Calculated properties

At the r2SCAN meta-GGA level, Cu3Li2NaAs2 (R-3m, rhombohedral) shows a calculated E_gap of 0.05 eV.
According to r2SCAN meta-GGA, the AlSrSi5O2N7(110) surface (P1, triclinic) (remark: may be polar) has a specific surface energy of 2.09 J/m^2.
According to r2SCAN meta-GGA, Zn3Ni2Si (Fd-3m, cubic) has a net magnetization of 0.00 μ_B/atom.
At the r²SCAN+rVV10 level, Cd2Ge2As3P (C2, monoclinic) shows an incompressibility of 67 GPa.
At the DFT (PBEsol) level, SnTl2Sb2Se6 (P-31m, trigonal) shows a formation energy of -0.30 eV/atom.
At the the RPA on formation and cohesion (on r²SCAN's orbitals) level, fluorite-type nickel disilicide shows a RPA cohesive energy of 4.62 eV/atom and a RPA formation energy of -0.226 eV/atom. Measurements on it find a formation enthalpy of -87 kJ/mol.
At the G₀W₀@r²SCAN (with r²SCAN's spin-orbit coupling added) level, ZnAl2Se2S2 (C2) shows a calculated direct bandgap Eg,dir (G0W0 with SOC) of 4.27 eV and a calculated direct QP gap minus fundamental QP gap (G_0W_0, SOC included) of 0.05 eV.
According to r2SCAN meta-GGA, the AlMnB(010) surface (Cmcm, orthorhombic) has a specific surface energy of 1.31 J/m^2.